Computed values

| Compound | Case | Method | Remark | Log10 of the uptake rate on TiN(100) over that on Al2O3 (150 °C) |
|---|---|---|---|---|
| bare TiN(100) vs. amorphous Al2O3 (7.2 OH nm⁻²) | initial uptake of dicarbonyl(methylcyclopentadienyl)(nitrosyl)molybdenum after the inhibitor bis(dimethylamino)dimethylsilane (100 Pa; a layer with a one-molecule gap in each cell wherever it stays), precursor at 10 Pa | transition-state theory on r2SCAN+rVV10 (no better than guessing on published processes) | this method missed its lab check on sticking probabilities; first steps on ideal surfaces, not a film's selectivity; one patch of a glass that a learned potential made; the slab has a lower form; this approach missed its lab check on selectivity; uptake on TiN(100) may be too high | 10.3 |